Calculated properties

MoO2Br2* + Si* → MoO2Br* + SiBr* on Si-terminated Mo5Si3(110)
functional: harmonic transition-state theory on optB88-vdW//rev-vdW-DF2
remark: the same calculation in rev-vdW-DF2 missed its lab check on barriers
log10 of the forward rate constant in s⁻¹ (200 °C, per site at unit coverages): 4.8
log10 of the forward rate constant in s⁻¹ (300 °C, per site at unit coverages): 6.3
log10 of the forward rate constant in s⁻¹ (400 °C, per site at unit coverages): 7.3
log10 of the backward rate constant in s⁻¹ (300 °C, per site at unit coverages): 0.3

interstitial O near the interface of SiO2 on the polar faces of Al0.25Ga0.75N, 5.1 Å into the Al0.25Ga0.75N from interface 2, the N face, (000-1), of Al0.25Ga0.75N against SiO2, bonded to 2 Al + 2 Ga at charge +2, bonded to 3 Al at charge -2
functional: HISS
remark: one site in one model; includes a wider rearrangement of the stack; the defect moves or rebonds away from this site; the same calculation in HSE06 missed its lab check
effective correlation energy U (charge +1): 0.57 eV
effective correlation energy U (charge 0): 1.58 eV

tetragonal HfO2:Mg,Mo (P42/nmc, 3.12% Mg and 3.12% Mo relative to all cations), stress-free, one quasi-random Hf30MgMoO64 cell
functional: r2SCAN+rVV10
remark: this method missed its lab check
energy relative to the polar Pca21 phase: 52.7 meV per formula unit

clean GaAs(110) surface, C atom (bonded to 3 H and N; one of 2 alike) of intact adsorbed HNMe2, coverage 0.74 per nm²
functional: PBEsol ΔSCF on r2SCAN+rVV10 geometries
remark: not checked against measurements
core-level C 1s binding-energy shift (relative to C bonded to 3 H and N in gaseous HNMe2): -0.35 eV

amorphous SiO2 with 1.4 free OH per nm², reaction Si(CH3COO)3* + CH3COOH(g) → Si(CH3COO)4* + H* (on O) at a top Si atom (originally bonded to 4 O), 1.45 nm² cell
functional: rev-vdW-DF2//r2SCAN+rVV10
remark: not checked against measurements; a state may be metastable; another Si also takes a fifth neighbour, which the equation doesn't show; one patch of a glass that a learned potential made; the site is in a strained three-membered ring; the surface is metastable, as it has a lower form
reaction energy of the ligand's uptake: -0.64 eV

NH2- and NH-covered beta-phase Si3N4(0001) (6.0 and 6.0 per nm², respectively), C atom (in C4H12N2Si; bonded to 2 H and N) of the adsorbed product of the step N-SiH(NMe2)2* + H → N-SiH(NMe2)(NMeCH2)* + H2 (earlier: SiH(NMe2)3 binds at N-H and loses NMe2 as HNMe2), coverage 0.67 per nm²
functional: HSE06 ΔSCF on r2SCAN+rVV10 geometries
remark: its lab check passed, but had no case like this; the product may have lower forms; less sure, as electrons probably drifted into a level that the hole pulls down; about the mean of a spin-split line
core-level C 1s binding energy (from the vacuum level of the adsorbate-free surface, calibrated to one measured line): 288.82 eV

amorphous In2O3, In atom (bonded to 6 O; 3.97 Å from the defect) at an O vacancy holding one H (charge -1; as H on metal; the missing O was bonded to 3 In; nearest metals In at 1.7 Å, In at 1.9 Å, In at 2.2 Å, In at 3.3 Å and In at 3.7 Å)
functional: r2SCAN
remark: such values missed their lab check, which had only other elements; a learned potential made the glass; the structure isn't a minimum in HSE06; it may ionize in a larger cell; metals trap two of the electrons, and in HSE06 such forms are almost never as stable as charge +1
quadrupole coupling C_Q of ¹¹⁵In: 186 MHz
field-gradient asymmetry η: 0.77

Br-covered Si(100)-p(2×1) with all dimers doubly occupied (one Br per dimer Si), C atom (in CH3AlCl; bonded to 3 H and Al) of reacted AlMe2Cl (split into CH3AlBrCl (with Br from the slab, with no bond to the surface) and CH3 (on Si)), coverage 0.85 per nm²
functional: r2SCAN ΔSCF on r2SCAN+rVV10 geometries
remark: not checked against measurements; other products may be lower
core-level C 1s binding-energy shift (relative to C bonded to 3 H and Al in gaseous AlMe2Cl): -1.53 eV
initial-state part of the C 1s shift (relative to C bonded to 3 H and Al in gaseous AlMe2Cl): -0.13 eV
final-state (screening) part of the C 1s shift (relative to C bonded to 3 H and Al in gaseous AlMe2Cl): -1.40 eV

polar Pca2₁ phase of HfO2 with 3.12 cat.% Mg and 3.12 cat.% W, stress-free, one quasi-random Hf30MgWO64 cell
functional: r2SCAN+rVV10
mean Bader charge of Mg: 1.78 e
mean Bader charge of Hf: 2.73 e
mean Bader charge of W: 3.14 e
mean Bader charge of O: -1.36 e

Al7BN8 (Cm), Ag interstitial, an ordered alloy
functional: DD-RSH-CAM
remark: this charge state isn't settled
distance from the Ag atom to its nearest neighbour, N (charge +5): 2.22 Å
distance from the Ag atom to its nearest neighbour, N (charge +4): 2.18 Å
distance from the Ag atom to its nearest neighbour, B (charge +1): 1.99 Å
distance from the Ag atom to its nearest neighbour, B (charge 0): 2.04 Å
distance from the Ag atom to its nearest neighbour, B (charge -1): 1.99 Å

Ni2Al3 (P-3m1), vacancy-mediated Y diffusion, on Al's site, paired with a vacancy of Al
functional: r2SCAN
remark: not checked against measurements; activation energies built on it missed their lab check
migration barrier (within the (001) plane): 2.70 eV
upper bound on the migration barrier (in all three dimensions): 3.08 eV
top of the highest hop in which the guest moves (above the lowest guest-vacancy pair): 2.70 eV

MFM capacitor at V = 0 (film: Pca21 Hf0.5Zr0.5O2 (001), both electrodes: IrO2 (100) with O termination), 8 cation planes thick, ordered alloy, rutile IrO2 strained to fit the film, abrupt single-domain model, polarization counted from cubic fluorite, with 1/2 O removed and 1/2 F added for each outermost cation at its top interface, polarized toward the top interface
functional: r2SCAN+rVV10
remark: not checked against measurements; an electrode reconstructed; the film became distorted at an interface
out-of-plane zero-field polarization of the structure in the film's middle (counted from cubic fluorite): 34.5 μC/cm²
electric displacement field in the film's middle: 29.9 μC/cm²
out-of-plane strain in the film's middle (relative to the bulk at the same in-plane lattice): 0.4 %

GaSb (F-43m), recoiling Sb atom, bonded to 4 Ga, 144-atom cell at 0 K, kicked about 3° off [-1-1-1], 3° from pointing at a bonded neighbour, on a line that passes 0.1 Å from the Ga atom 2.6 Å ahead
functional: r2SCAN molecular dynamics
remark: not checked against measurements
energy stored in the relaxed damage (after a recoil of 8.29 eV): 4.07 eV

o-HfO2 (Pca21), vacancy–Y defect pair (V_O–Y_Hf), charge 0, spin 1/2, on the O site with 3 Hf at a mean 2.10 Å, about C1 symmetry, nucleus: Hf with 6 O at 2.02 to 2.22 Å, 3.57 Å from the atom with the most spin
functional: r2SCAN on HSE06 geometries
remark: hardly checked against measurements for such a metal; the electron may be partly the host's own; the orbital term is left out, and may be large; the isotropic part lacks core polarization
isotropic ¹⁷⁷Hf hyperfine coupling a: 68.5 MHz
axial ¹⁷⁷Hf hyperfine coupling b (A∥ = a + 2b): 8.85 MHz

organosilicate glass (SiCOH) with CH2 as a quarter of its bridges (modelled as Si32C16O48H32), reaction Si-C + CH3OH → Si-OCH3 + H-C of one molecule with one Si-C bond, at one 1.85 Å bond picked as typical, with the attacked Si bonded to 2 O and 2 C, and the leaving C to 2 H and 2 Si at angles of 109°, 109° and 110° to the bond, with the molecule beside it, before it reacts
functional: r2SCAN+rVV10
remark: the glass is a bond-switching model
Bader charge of the attacked Si: 3.02 e
Bader charge of the leaving C: -1.49 e
Bader charge of the molecule's O: -1.19 e
Bader charge of the transferred H: 0.63 e

As at the Σ7 (321)[-111] symmetric tilt grain boundary in bcc Mo, one solute atom per 0.93 nm²
functional: RPBE
remark: the same calculation in r2SCAN missed its lab check
segregation energy from a substitutional site in bulk Mo (negative if bound) (most stable site): -1.13 eV

bare Ta(110), surface Ta atom (bonded to 10 Ta, and to 2 Cl and W of the adsorbate; 0.2 Å above the adsorbate-free surface's top heavy atom) beside reacted WCl5 (split into ClW (on Ta) and 4 × Cl (on Ta)), coverage 0.81 per nm²
functional: PBEsol ΔSCF on r2SCAN+rVV10 geometries
remark: its lab check passed, but had no case like this; other products may be lower
core-level Ta 4f7/2 binding energy (from the Fermi level, calibrated to one measured line): 22.42 eV
core-level Ta 4f7/2 binding-energy shift (relative to the substrate's own line): 0.86 eV

copper (111) (clean starting surface, added oxygen coverage 9.1 nm⁻²), recoil ejection of O from the surface, kick along the outward normal to the O atom, which has 3 O-Cu bonds to the surface and is outermost, 0.66 nm² cell at 0 K, one trajectory after a recoil of 6.88 eV
functional: r2SCAN molecular dynamics
rise of the O (at 6.1 fs): 0.54 Å
rise of the O (at 13.59 fs): 1.06 Å
rise of the O (at 24.32 fs): 1.58 Å
rise of the O (at 35.96 fs): 2.02 Å
rise of the O (at 53.2 fs): 2.54 Å

wurtzite GaN with Ca on 4.17% of the cation sites and Sn on 4.17% of the cation sites, stress-free, one quasi-random Ga44Ca2Sn2N48 cell, single domain
functional: HSE06
remark: not checked against measurements
piezoelectric constant e33: 0.85 C/m²
piezoelectric constant e31: -0.43 C/m²
piezoelectric constant e15: -0.31 C/m²
piezoelectric constant e31,f of a clamped film: -0.67 C/m²

m-ZrO2, Nb–Mg defect pair (Nb_Zr–Mg_Zr), charge -2, spin 1/2, about C1 symmetry, nucleus: Zr with 7 O at 2.06 to 2.28 Å, 3.44 Å from the atom with the most spin
functional: r2SCAN on HSE06 geometries
net spin on the atom (in its Voronoi cell): 0.011 electrons

4H-SiC (P63mc), Cl on C's site next to N on C's site, 4H polytype, charge +1, spin 1/2, on the hexagonal site of C and the hexagonal site of C, about C1 symmetry, nucleus: C with 4 Si at 1.83 to 1.91 Å, 1.83 Å from the atom with the most spin
functional: r2SCAN on HSE06 geometries
remark: in a test radical the isotropic part was over 25% off the all-electron value
isotropic ¹³C hyperfine coupling a: 33.6 MHz
axial ¹³C hyperfine coupling b (A∥ = a + 2b): 1.69 MHz

reaction Ru(C2H5)Cp(CO)2* + H* → RuCp(CO)2* + C2H6* on Ru(10-11)
functional: harmonic transition-state theory on r2SCAN+rVV10//rev-vdW-DF2
remark: the same calculation in rev-vdW-DF2 missed its lab check on barriers; the barrier may be far too high, as the path may not begin at the reactant's lowest pose
log10 of the forward rate constant in s⁻¹ (200 °C, per site at unit coverages): -7.0
log10 of the forward rate constant in s⁻¹ (300 °C, per site at unit coverages): -3.4
log10 of the forward rate constant in s⁻¹ (400 °C, per site at unit coverages): -0.8
log10 of the backward rate constant in s⁻¹ (300 °C, per site at unit coverages): -11.1

pristine ZrN(100), ordered monolayer of the amine C18H39N (R-NH2 → RNH2*, R = octadecyl), 3.18 molecules per nm², 1 per cell
functional: rev-vdW-DF2
remark: this kind of calculation missed its lab check; such tilts were far too large
tilt of the tails from the surface normal: 57 degrees

lone zirconium adatom on suspended monolayer 1H-MoSe2 with one Mo and three of its coordinating Se atoms missing, cut from the upper surface
functional: r2SCAN+rVV10
remark: this method missed its lab check
binding energy (at its deepest site, against the free atom, positive if bound): 7.99 eV
energy relative to the free atom (at the transition state for passing through): -6.79 eV
energy relative to bulk Zr (at its deepest site): -2.03 eV
energy relative to bulk Zr (at the transition state for passing through): -0.83 eV
energy relative to an adatom on the pristine sheet (at its deepest site): -5.61 eV
energy relative to an adatom on the pristine sheet (at the transition state for passing through): -4.41 eV